Crystal, System, Method, Remark, Initial-state Ga 1s core-level binding energy shift relative to the Ga average in the defect-free film [eV], "Ga 1s binding energy shift without final-state effects, relative to the same atom in the absence of the defect [eV]"
amorphous InGaZnO4 of low density (5.24 g/cm³), "Ga atom (bonded to 4 O; 2.47 Å from the defect) at interstitial H (charge -1; as a hydroxyl; nearest metals Ga at 2.5 Å, In at 2.6 Å, Zn at 2.8 Å, In at 3.0 Å and In at 3.1 Å)", r2SCAN, "not checked against measurements; a learned potential made the glass; metals trap two of the electrons, and in HSE06 such forms are almost never as stable as charge +1; without the cell's charged background, about 0.2 eV higher per unit of positive charge; with the core hole its sign may differ", -0.46, 0.28